Computed values

Within r²SCAN+rVV10, GeWTe3 (P312) is found to have a formation energy of -0.06 eV per atom.
Within r2SCAN, GdAlO2 (P-3) is found to have a formation energy of -3.01 eV per atom.
Ag2Hg2GeO5 (P1) was studied in r²SCAN+rVV10, where its formation energy equals -0.77 eV per atom.
Within r2SCAN, Fe5Si3 (I41/amd) is found to have a formation energy of -0.20 eV per atom. In experiments on Fe5Si3 (P63/mcm), the formation enthalpy is -245 kJ/mol (298 K).